Within RPBE, a slab model of the (010) surface of HfTiSi2 (~10 Å thick, indexed on the ordered crystal's axes) is found to have a work function φ of 3.55 eV.
Arsenic at the sulfur position (site 3 of 3) in HfZrS3Te (P3m1) (As doping level: 16.7%) was studied in SCAN, where its electronic density of states near the Fermi level (within about 0.4 eV) equals 0.299 states/eV per atom.